Computed values

| crystal | symmetry | case | method | calculated E_g [eV] |
|---|---|---|---|---|
| Pt4NiCu4 intermetallic | - | (001) surface slab, ~7 Å thick, indexed on the ordered crystal's axes, outermost Cu replaced by Li | HSE06 | 0.00 |
| yttrium niobium carbide Y2Nb2C3 | #12 | - | v2-sregTM | 0.00 |